DFT results

| crystal | space group | method | result |
|---|---|---|---|
| monoclinic Ba2MnO3 | No. 15 | r2SCAN | density 5.99 g/cm³; energy above competing phases -11 meV/atom; cohesive energy 5.19 eV/atom |
| monoclinic FeLaSb6Th2 | No. 5 | r2SCAN | volume 28.5 Å³/atom |
| triclinic InSe6Si2Tl | No. 1 | r²SCAN+rVV10 | density 5.21 g/cm³; cohesive energy 3.66 eV/atom |
| monoclinic AlInLi2Se4 | No. 7 | HSE06 | theoretical least direct gap 3.22 eV |
| tetragonal H5Mg2Rh | No. 129 | HSE06 | theoretical band gap 1.29 eV |
| GdCoGe3 | I4mm | r2SCAN | bulk modulus 108 GPa |
| triclinic MoNaS2 | No. 2 | r2SCAN | volume 17.4 Å³/atom |
| orthorhombic BeO4SiV | No. 63 | r²SCAN+U | volume 9.4 Å³/atom |
| K2CoO2 | Pnma | r²SCAN+rVV10 | density 3.04 g/cm³; cohesive energy 3.81 eV/atom |
| tetragonal AlIr2LaSi | No. 129 | PBE | formation energy -0.99 eV/atom |
| Mg-stabilized sodium β″-alumina (Al10MgNa2O17) | No. 160 | r²SCAN+rVV10 | volume 10.2 Å³/atom |
| cubic Cu3Pt4Si | No. 229 | r2SCAN | theoretical band gap 0.00 eV |